ωB97M(2)//PBE0-D3(BJ) run on gas-phase reaction CH2CHNCH2 → CH2CH + CH2N (remark: not checked against measurements) finished: Δ_rH(298 K) = 372.3 kJ mol⁻¹
CCSD(T)//ωB97X-D3(BJ) run on electron-induced ion-pair dissociation of gaseous Ir(SiH3)(CO)2 into SiH3⁺ and Ir(CO)2⁻ (remark: not checked against measurements) finished: thermochemical threshold at 0 K = 8.85 eV
rev-vdW-DF2 run on Si(001)-2×1 surface without adsorbates, band of the twist of SiH2 bonded to Cl and Si (one mode per cell) at the reacting site after the step SiH3Cl(g) → SiH2Cl* + H* (at the two atoms of one dimer (bare Si and bare Si)), 2.4 nm² per periodic cell (remark: the product may have lower forms) finished: harmonic wavenumber = 649 cm-1
HSE06 run on interstitial O atom in the vicinity of the a-SiO2/a-InGaZnO4 interface, interface 2, depth 3.0 Å into a-InGaZnO4, CN(In) = 1 and CN(O) = 1 for charge +1, CN(In) = 3 for charge -2 (remark: one site in one model; a metastable level; not converged with the cell's size; its depth differs with its charge; this method missed its lab check) finished: ε(-1/-2) − E_VBM, a-InGaZnO4 = 1.51 eV, trap depth below the conduction band of amorphous InGaZnO4, -1/-2 transition = 1.11 eV, ε(-1/-2) − E_VBM, a-SiO2 = 2.68 eV, trap depth below the conduction band of amorphous SiO2, -1/-2 transition = 4.79 eV
r²SCAN+rVV10 run on (0001) surface of β-Si3N4 with 6.0 OH and 6.0 NH groups per square nanometre, reaction O-H* + Hf(NMe2)4 → O-Hf(NMe2)3* + HNMe2 (Hf(NMe2)4 = tetrakis(dimethylamido)hafnium) at a full inhibitor layer of bis(dimethylamino)dimethylsilane (bound by SiMe2(NMe2)2 + H* → SiC4H12N* + C2H7N; 2.0 per nm²), less one molecule per cell,, in-plane cell area 1.50 nm² (remark: an unconfirmed saddle; the slab has a lower form) finished: reacting H-N distance at the transition state = 1.39 Å, reacting Hf-O distance at the transition state = 3.93 Å, reacting O-H distance at the transition state = 1.13 Å, reacting Hf-N distance at the transition state = 2.14 Å
RPBE on rescaled r²SCAN geometries run on IrSi (space group Pnma), free-standing 0.47 nm diameter [010] nanowire, 4 atoms per repeat, as Ir2Si2 (remark: this method missed its lab check on elements' work functions) finished: work function = 4.05 eV
ωB97X-D3(BJ) run on gaseous Mo(NtBu)(NH2)2⁻, doublet, anion of: diamido(tert-butylimido)molybdenum finished: Hirshfeld partial charge on molybdenum = 0.22 e, net Hirshfeld charge on the t-butylimido ligand = -0.53 e, Hirshfeld fragment charge of each amide (NH2) ligand = -0.35 e, net Hirshfeld spin population at the Mo site = 0.97, Hirshfeld spin population (N_α − N_β) of the tBuN moiety = -0.05, Hirshfeld spin population on each NH2 ligand = 0.04
r²SCAN on r²SCAN+rVV10 geometries run on bare Co(0001), O atom (bonded to H and C, and to Co of the surface) of intact adsorbed iPrOH, coverage 1.19 per nm² finished: atoms-in-molecules (AIM) charge on O in the ground state = -1.18 e
rev-vdW-DF2 run on reaction vtms* → Si(CH3)3* + CH2CH* on Cu(111), vtms: vinyltrimethylsilane, SiC5H12 (remark: not checked against measurements) finished: ΔE_r (each adsorbed species calculated separately) = 0.44 eV
PBEsol on r²SCAN+rVV10 geometries run on SrTiO3 (perovskite, 4 f.u. cell, 1 La in place of Sr, 1 N in place of O), lowest-energy config. found, stress = 0, SG P1, pseudocubic a ≤ b ≤ c (remark: not checked against measurements) finished: mean Born effective charge Z*_aa of N = -2.50 e, site-averaged b-axis Born effective charge of nitrogen = -2.44 e, mean nitrogen Born dynamical charge along c = -7.44 e
rev-vdW-DF2 run on loss of one H atom from adsorbed CH2C(C)O to the Mo(321) surface, leaving CHC(C)O* and H* (remark: not checked against measurements) finished: ΔE_r (each adsorbed species calculated separately) = -0.47 eV
PBEsol ΔSCF on r²SCAN+rVV10 geometries run on α-cristobalite SiO2(101) surface with 4.9 F atoms per nm², Si atom (bonded to N and 3 C) of intact adsorbed SiMe3(NMe2), adsorption density 0.61 nm⁻² (remark: not checked against measurements) finished: binding-energy shift ΔE_B of the Si 2p3/2 level from that of Si bound to N and 3 C in gaseous (CH3)3SiN(CH3)2 = 1.26 eV